Calculations on NaNO2 (Imm2) with r2SCAN meta-GGA yield a maximum longitudinal piezoelectric stress coefficient of 0.11 C/m2, a maximum longitudinal piezoelectric strain coefficient of 8.9 pC/N, a max. piezo charge constant d (shear mode) of 21.9 pC/N, a magnitude of the piezoelectric charge constant under hydrostatic pressure of 1.9 pC/N, a max. longitudinal piezo voltage constant g of 249 mV m/N and a largest electromechanical coupling k_t² of 1.1 %.